Simulation summary

Formula	System	Functional	Remark	Result
bare amorphous Al2O3	C atom (in C2H6Al; bonded to 3 H and Al) of reacted AlMe2Cl (split into C2H6Al (on Al and O) and Cl (on Al)), coverage 0.90 per nm²	PBEsol ΔSCF on r2SCAN+rVV10 geometries	not checked against measurements; one small patch, and a learned potential made the glass; other products may be lower	C 1s photoelectron binding-energy shift ΔE_b, taking C bonded to 3 H and Al in gaseous AlCl(CH3)2 as zero -0.34 eV
α-cristobalite SiO2(101) surface with 4.9 single silanol groups per nm²	C atom (in a molecule with no bond to the surface; bonded to 3 H and N; one of 6 alike) of intact adsorbed SiH(NMe2)3, adsorbate coverage of 0.61 per nm²	HSE06 ΔSCF on r2SCAN+rVV10 geometries	not checked against measurements	shift in carbon 1s binding energy from that of carbon bonded to 3 H and N in tris(dimethylamino)silane vapour -0.26 eV
hydroxyl-covered monoclinic HfO2(-111) with OH densities of 2.3 nm⁻² (terminal) and 2.3 nm⁻² (bridging)	C atom (bonded to 3 H and C) of intact adsorbed EtOH, adsorbate coverage of 0.76 per nm²	HSE06 ΔSCF on r2SCAN+rVV10 geometries	not checked against measurements	core-level C 1s binding-energy shift (relative to C bonded to 3 H and C in gaseous EtOH) -0.36 eV
clean (0001) surface of ruthenium	C atom (bonded to O and 2 C, and to Ru of the surface; C-O 1.39 Å, C-C 1.47 to 1.52 Å, C-surface Ru 2.19 Å) of intact adsorbed hexafluoroacetylacetone (enol), adsorbate coverage of 0.99 per nm²	PBEsol ΔSCF on r2SCAN+rVV10 geometries	not checked against measurements	core-level C 1s binding-energy shift (relative to C bonded to O and 2 C in gaseous Hhfac, 1.23, 1.43 and 1.54 Å from its heavy neighbours, after adding the adsorbate-free surface's work function) -3.80 eV
Si(100)-(2×1):Cl with Cl–Si–Si–Cl dimers	C atom (in CH3AlCl; bonded to 3 H and Al) of reacted AlMe2Cl (split into CH3AlCl2 (with Cl from the slab, with no bond to the surface) and CH3 (on Si)), adsorbate coverage of 0.85 per nm²	r2SCAN ΔSCF on r2SCAN+rVV10 geometries	not checked against measurements; other products may be lower	C 1s photoelectron binding-energy shift ΔE_b, taking C bonded to 3 H and Al in gaseous AlCl(CH3)2 as zero -0.86 eV; initial-state part of the C 1s shift (relative to C bonded to 3 H and Al in gaseous AlMe2Cl) 0.38 eV; final-state (screening) part of the C 1s shift (relative to C bonded to 3 H and Al in gaseous AlMe2Cl) -1.24 eV
clean (110) surface of molybdenum	C atom (bonded to 3 C) of intact adsorbed Pt(MeCp)Me3, adsorbate coverage of 0.89 per nm²	RPBE ΔSCF on r2SCAN+rVV10 geometries	not checked against measurements; partly dissociated, with a bond stretched by over 18%	core-level C 1s binding-energy shift (relative to C bonded to 3 C and Pt in gaseous Pt(MeCp)Me3, after adding the adsorbate-free surface's work function) -2.16 eV